r²SCAN predicts that an O atom (bonded to 2 Ga and 1 Zn; 3.50 Å from the defect) at interstitial H (charge -1; as a hydroxyl; nearest metals Zn at 2.3 Å, Ga at 2.4 Å, Zn at 2.6 Å, Ga at 2.7 Å and Zn at 2.7 Å) in amorphous InGaZnO4 (a-InGaZnO4) (remark: not checked against measurements; a learned potential made the glass; the structure isn't a minimum in HSE06; it may ionize in a larger cell; metals trap two of the electrons, and in HSE06 such forms are almost never as stable as charge +1; includes a lasting rearrangement of the glass; without the cell's charged background, about 0.2 eV higher per unit of positive charge; with the core hole its sign may differ) has an initial-state oxygen 1s core-electron binding energy minus its mean value in the film without defects of 0.15 eV and an initial-state chemical shift of the O 1s XPS binding energy from the same atom's defect-free value of 0.04 eV.